Simulation summary

## Pd2TeSeS2 [P1], P1 order with 44% unlike pairs
AM05 results
remark: doubtful: it includes the strain energy of another functional's geometry
energy relative to the P21 order: -5.096 meV/atom